Calculated properties

compound & space group & functional & L* value & lowest principal plasma energy [eV] & plasmonic FOM (−Re ε/Im ε) at 633 nm \\
\hline
SnNbS2 & P6_3/mmc, #194 & DFT-r2SCAN & 68 & 2.15 & 0.00 \\